{"formula": "RbK2TeH", "sg": "P4/mmm, tetragonal", "case": "I_Te defect, sublattice concentration 1/8", "xc": "r2SCAN", "remark": "doubtful", "net spin moment of the cell [μB]": 0.250, "largest spin moment on one atom [μB]": 0.013}
{"formula": "NpOS", "sg": "P4/nmm, tetragonal", "case": "P_S defect, sublattice concentration 1/8", "xc": "HSE06", "remark": "doubtful", "spin polarisation near the Fermi level [%]": 96.44}
{"formula": "ordered InP0.2As0.8 (001) surface", "sg": "I4/mmm, tetragonal", "case": "film 14.0 angstroms in thickness", "xc": "optPBE-vdW", "density of states within about 0.2 eV of the Fermi level [states/eV per atom]": 0.586}
{"formula": "ordered GaP0.25As0.25Sb0.5", "sg": "Amm2, orthorhombic", "case": "P_i^0 defect, simulation box of 32 atoms", "xc": "r2SCAN+D4", "net spin moment of the cell [μB]": 1, "largest spin moment on one atom [μB]": 0.220}
{"formula": "RhPd4Ni4", "sg": "I4/mmm, tetragonal", "xc": "MACE-MPA-0 (machine-learned potential)", "formation energy [eV/atom]": 0.0}
{"formula": "ferroelectric LiNbO3", "sg": "R3c", "case": "Pd substituting for Li, 1 in 14", "experiment": "undoped LiNbO3 (R3c): optical gap 3.68 eV (direct, stoichiometric composition)", "xc": "WC", "remark": "doubtful", "calculated widest gap near the Fermi level [eV]": 0.970}
{"formula": "AuSn5P4 (110) surface", "sg": "I4/mmm, tetragonal", "case": "film 11.1 angstroms in thickness", "xc": "rev-vdW-DF2", "remark": "doubtful: it includes the strain energy of another functional's geometry", "surface energy [J/m2]": 0.5}
{"formula": "Ag5Al7", "sg": "Pm, monoclinic", "xc": "r2SCAN", "lattice constant a [Å]": 6.155, "lattice constant b [Å]": 3.895, "lattice constant c [Å]": 8.788}